First-principles data

Compound	Space group	Case	Theory	Remark	Result	observed
trigonal HgCd3S4	P3m1, #156	constrained to the HgZn3S4 lattice	PBE+D3(BJ)	-	harmonic average of the effective mass of holes over crystal directions 0.292 mₑ	-
orthorhombic W3MoO12	Pmm2, #25	-1.5% equibiaxial strain in (001)	DFT (PBEsol)	doubtful	harmonic average of the effective mass of holes over crystal directions 1.583 mₑ; total energy per atom referenced to zero strain 9.063 meV atom⁻¹	-
rhombohedral Ga5InN6	R3, #146	-	r2SCAN meta-GGA	-	harmonic average of the effective mass of holes over crystal directions 0.440 mₑ	-
B-Ta2O5	-	-	DFT (PBEsol)	-	harmonic average of the effective mass of holes over crystal directions 3.867 mₑ	-
KNaZn2F6	Fm-3m	-3% uniaxial strain along [001]	LAK	-	harmonic average of the effective mass of holes over crystal directions 1.133 mₑ	-
tetragonal La2ScAlO6	P4/mmm, #123	at 8 GPa	DFT (PBE)	-	harmonic average of the effective mass of holes over crystal directions 0.753 mₑ	-
orthorhombic Rb4AgCl5	Immm, #71	-	PW91	doubtful	harmonic average of the effective mass of holes over crystal directions 3.354 mₑ	-
wurtzite CdTe	P6_3mc, #186	-	WC	-	harmonic average of the effective mass of holes over crystal directions 0.164 mₑ	CdTe (zincblende, F-43m): hole mass 0.66 m_e
trigonal ScGe2SbSe5	P3m1, #156	-1.5% equibiaxial strain in (0001)	rev-vdW-DF2	-	harmonic average of the effective mass of holes over crystal directions 0.823 mₑ; total energy per atom referenced to zero strain 3.706 meV atom⁻¹; half-trace of the in-plane stress tensor (compression negative) -1.625 GPa	-
tetragonal HfO2	-	+1.5% equibiaxial strain in (001)	DFT (PBE)	doubtful	harmonic average of the effective mass of holes over crystal directions 1.523 mₑ	-
trigonal Al3NP2	P3m1, #156	-	TPSS	doubtful: the gap is so narrow that the bands may be inverted	harmonic average of the effective mass of holes over crystal directions 0.366 mₑ	-
cubic BiF3	Pm-3m, #221	-	DFT (PBE)	-	harmonic average of the effective mass of holes over crystal directions 0.285 mₑ; G_Hill 22.50 GPa; VRH-averaged elastic modulus E 60.35 GPa; C11 164.6 GPa; C12 12.56 GPa	-
tetragonal ZrTiO4	I-4m2, #119	[001] axis strained uniaxially by +1.5%	DFT (PBE)	-	harmonic average of the effective mass of holes over crystal directions 3.175 mₑ; total energy per atom referenced to zero strain 0.970 meV atom⁻¹; σ_uniaxial (tensile > 0) 1.740 GPa	-
orthorhombic BaSrZr2O6	Pmm2, #25	[001] axis strained uniaxially by +1.5%	DFT (PBEsol)	doubtful	harmonic average of the effective mass of holes over crystal directions 1.512 mₑ	-
orthorhombic SnSi2O6	C222, #21	-	mBJ	doubtful	harmonic average of the effective mass of holes over crystal directions 2.622 mₑ	-
hexagonal Al2TeSe	P-6m2, #187	-	PBE+D3(BJ)	-	harmonic average of the effective mass of holes over crystal directions 0.325 mₑ	-
tetragonal SnZnO2	P4mm, #99	-	rev-vdW-DF2	doubtful	harmonic average of the effective mass of holes over crystal directions 1.853 mₑ	-
monoclinic SiGe	Cm, #8	-	DFT-LDA	-	harmonic average of the effective mass of holes over crystal directions 0.122 mₑ	-
MoSSe	-	two-dimensional crystal, -0.75% in-plane uniaxial strain perpendicular to the shortest lattice vector	GFN1-xTB (tight binding)	-	harmonic average of the effective mass of holes over crystal directions 1.486 mₑ; total energy per atom referenced to zero strain 0.429 meV atom⁻¹; 2D uniaxial stress σ (positive in tension) -0.589 N/m	-
ScLu2AlO6	R3	-	DFT (PBE)	doubtful	harmonic average of the effective mass of holes over crystal directions 2.977 mₑ	-
orthorhombic HfSnO4	Cmmm, #65	[010] axis strained uniaxially by -1%	DFT (PBEsol)	-	harmonic average of the effective mass of holes over crystal directions 1.635 mₑ; total energy per atom referenced to zero strain 1.739 meV atom⁻¹; σ_uniaxial (tensile > 0) -4.201 GPa	-
monoclinic Ge4SSeTe2	Pm, #6	-	r2SCAN+rVV10	-	harmonic average of the effective mass of holes over crystal directions 0.211 mₑ	-
tetragonal CdSnO2	P4mm, #99	at 3 GPa	rev-vdW-DF2	-	harmonic average of the effective mass of holes over crystal directions 0.590 mₑ	-
orthorhombic LaSO	Cmce, #64	[100] axis strained uniaxially by -1.5%	PBEsol+D3(BJ)	doubtful	harmonic average of the effective mass of holes over crystal directions 0.973 mₑ	-